DFT results

| Crystal | Space group | Theory | Mean atomic volume [Å³/atom] |
|---|---|---|---|
| intermetallic Hf5ZrCo4 | P4/mmm | r²SCAN | 17.2 |
| AsO4Sc | Cmcm | r²SCAN | 12.8 |
| Ag2CdSSiTe3 | P1 | PET-OMAD-S (machine-learned potential) | 28.1 |
| Bi3CuGeSe7 | P63 | r²SCAN | 26.7 |